First-principles data

TiCuNaS₃(011) surface in Pnma, orthorhombic / DFT-r2SCAN / surface energy γ: 0.46 J m-2
CoLa₁₆O₁₆Se₃S₈(10-1) surface in Cm, monoclinic / DFT-r2SCAN / surface energy γ: 0.64 J m-2
CoMgSi₂(130) surface in Cmcm, orthorhombic, NM calculation / DFT-r2SCAN / surface energy γ: 1.39 J m-2
RbMoO₆As(010) surface in Fddd, orthorhombic / DFT-r2SCAN / surface energy γ: 0.40 J m-2
BaLiSb(001) surface in P4/nmm, tetragonal / DFT-r2SCAN / surface energy γ: 0.34 J m-2
Pt₄Mg₇Ca₃(20-3) surface in C2/m, monoclinic / DFT-r2SCAN / surface energy γ: 0.92 J m-2
CaPd4P3 in P4/mmm, (101) surface / DFT-r2SCAN / surface energy γ: 0.88 J m-2
Nb₄₈Si₁₅P(100) surface in P1, triclinic / DFT-r2SCAN / surface energy γ: 2.55 J m-2
GaNi₉B₈(100) surface in Cmcm, orthorhombic, NM calculation / DFT-r2SCAN / surface energy γ: 1.99 J m-2
RuSc₃C₄(101) surface in Immm, orthorhombic / r2SCAN+rVV10 / surface energy γ: 2.39 J m-2
Bi2(SeO3)2(SeO4) in C2/c, (310) surface / r2SCAN+rVV10 / surface energy γ: 0.42 J m-2
TaCa₂K₃O₆(10-1) surface in C2/m, monoclinic / DFT-r2SCAN / surface energy γ: 0.60 J m-2
Mn2Pd4InSb in R-3m, (0001) surface / DFT-r2SCAN / surface energy γ: 1.10 J m-2
Mg2Sn2AsP3 in C2, (40-1) surface / r2SCAN+rVV10 / surface energy γ: 0.92 J m-2
Al₉Ir₂La(001) surface in I4₁/amd, tetragonal / DFT-r2SCAN / surface energy γ: 1.10 J m-2
L12 Mg3In in Pm-3m, (100) surface / DFT-r2SCAN / surface energy γ: 0.80 J m-2
CaWO4 in I41/a, (001) surface / r2SCAN+U / surface energy γ: 0.59 J m-2
Pb₂K₂Te₃(100) surface in Pnma, orthorhombic / r2SCAN+rVV10 / surface energy γ: 0.36 J m-2
FeSi-type ZrSb(210) surface / DFT-r2SCAN / surface energy γ: 1.22 J m-2
ZnMg₂Te₃(010) surface in Cc, monoclinic / r2SCAN+rVV10 / surface energy γ: 0.44 J m-2
Al₃Sc₂(010) surface in Fdd2, orthorhombic / r2SCAN+rVV10 / surface energy γ: 1.68 J m-2
AlAgSc₂(100) surface in P4/mmm, tetragonal / r2SCAN+rVV10 / surface energy γ: 1.73 J m-2
pseudocubic Si₃P₄(111) surface in P-43m, cubic / DFT-r2SCAN (remark: may be polar) / surface energy γ: 0.96 J m-2
Rh₂DyP₂(101) surface in P4/nmm, tetragonal / DFT-r2SCAN / surface energy γ: 1.21 J m-2
Cd2SeS in Pna21, (100) surface / DFT-r2SCAN / surface energy γ: 0.37 J m-2
C3S2 in Cmce, (201) surface / r2SCAN+rVV10 / surface energy γ: 0.11 J m-2
TlHgY₂(331) surface in Fm-3m, cubic / DFT-r2SCAN / surface energy γ: 0.98 J m-2
AuPd(100) surface in Pmma, orthorhombic / DFT-r2SCAN / surface energy γ: 1.18 J m-2
Ti₃Zr(11-21) surface in P6₃/mmc, hexagonal / DFT-PBEsol / surface energy γ: 2.12 J m-2
alpha-VIr in Cmmm, (201) surface / DFT-r2SCAN / surface energy γ: 2.95 J m-2
Al₂Pd₁₃(221) surface in P-1, triclinic / DFT-PBEsol / surface energy γ: 1.65 J m-2
Ga₂CuLu(112) surface in Cmcm, orthorhombic / DFT-r2SCAN / surface energy γ: 1.24 J m-2